| compound | symmetry | functional | remark | top zone-centre optical mode [cm⁻¹] |
|---|---|---|---|---|
| orthorhombic bismuth protactinium oxide BiPaO₄ | Pmmn | r2SCAN | without LO-TO splitting | 627 |
| tetragonal platinum selenide PtSe | P4₂/mmc | r2SCAN | without LO-TO splitting | 286 |
| M-type LuTaO₄ | C2/c | r2SCAN | without LO-TO splitting | 824 |
| NaLi2Sb | Fm-3m | r2SCAN | without LO-TO splitting | 300 |
| triclinic Pb₂B₂O₅ | P1̄ | r2SCAN | without LO-TO splitting | 1382 |
| AgBiTi2O6 | R3 | HSE06 | without LO-TO splitting | 828 |
| monoclinic Ho(NO₃)₃ | P2₁/c | r²SCAN+D4 | without LO-TO splitting | 1598 |
| LiNb3O8 | P21/c | HSE06 | without LO-TO splitting | 929 |
| tetragonal Li₂CuBN₂ | P4₂/mnm | HSE06 | without LO-TO splitting | 1749 |
| Rb2Bi2Cl5F3 | Amm2 | r²SCAN+rVV10 | without LO-TO splitting | 399 |
| BiCdSe2I | C2/m | r²SCAN+rVV10 | without LO-TO splitting | 193 |
| TlCuTe | Pnma | r2SCAN | without LO-TO splitting | 192 |